Simulation summary

Measurements on Ag2Cu2O3 (I41/amd) find an optical gap of 2.2 eV (direct, RF magnetron sputtered film). We ran HSE06 on Ag2Cu2O3 [I41/amd] and found that its calculated minimum direct band gap is 2.30 eV. When Ag4SBr2 [P21/m, monoclinic] is calculated with r2SCAN+rVV10 shifted to the HSE06 gap, the refractive index at 589 nm at 32° to the c axis is 2.60, the refractive index along the b axis at 589 nm is 2.76 and the n(589 nm) at 17° from the a axis is 2.88. We ran r2SCAN+U on Na4LiNi5O10 [C2/m] and found that its maximum spin moment within an atomic sphere is 1.02 μ_B. When LiAuF6 [R-3, rhombohedral] is calculated with r2SCAN, the in-plane electron effective mass m*_ab is 15 m0 and the electron effective mass along the c axis is 5.7 m0.